Simulation summary

revPBE gives TiNbAlC [P-3m1] a density of states within about 0.4 eV of the Fermi energy of 0.337 states/eV per atom.
GGA-PBEsol predicts that Be9MgGa2 [P-62m] has a density of states within about 0.4 eV of the Fermi energy of 0.176 states/eV per atom and a highest Gamma-point phonon wavenumber of the calculated cell of 561.6 1/cm.
GGA-PBEsol gives a neutral Al-on-Cu antisite (next to 8 Cu) in beta1-Cu3Al [Fm-3m] (32-atom cell) a density of states within about 0.4 eV of the Fermi energy of 0.274 states/eV per atom.
GGA-PBE gives Co2NiFe [P4/mmm] a density of states within about 0.4 eV of the Fermi energy of 0.959 states/eV per atom, a spin polarization around the Fermi energy of -52.90 %, an isotropic shear modulus μ (Hill approximation) of 92.92 GPa, an aggregate Young's modulus Y (VRH) of 241.0 GPa, a highest Gamma-point phonon wavenumber of the calculated cell of 277.0 1/cm and a maximum site-projected spin moment of 2.696 Bohr magnetons.